formula; functional; remark; BDE at 0 K [eV]
dissociation of gaseous Fe(CO)(NO) into Fe(CO) and NO; PBE0-D3(BJ)//ωB97X-D3(BJ); "not checked against measurements; the double hybrid and the other functionals disagree; a ground state's spin is unsure"; 2.31
gas-phase dissociation GaF3(NHMe2) → GaF2(NHMe2) + F; ωB97M-V//ωB97X-D3(BJ); not checked against measurements; 5.66
reaction GeOF(g) → GeO(g) + F(g); ωB97M-V//ωB97X-D3(BJ); not checked against measurements; 2.59
the gas-phase dissociation MgH(OH) → MgH + OH; CCSD(T)//ωB97X-D3(BJ); not checked against measurements; 4.82
reaction SnH2Br2(g) → SnH2Br(g) + Br(g); PBE0-D3(BJ)//ωB97X-D3(BJ); not checked against measurements; 3.30
gas-phase dissociation SiH3(tBu) → SiH3 + tBu; PBE0-D3(BJ)//ωB97X-D3(BJ); not checked against measurements; 3.12
the gas-phase dissociation CH2F2 → CHF2 + H; CCSD(T)//ωB97X-D3(BJ); not checked against measurements; 4.32
the gas-phase dissociation HfCl3(NCO) → HfCl3 + NCO; ωB97M-V//ωB97X-D3(BJ); not checked against measurements; 5.42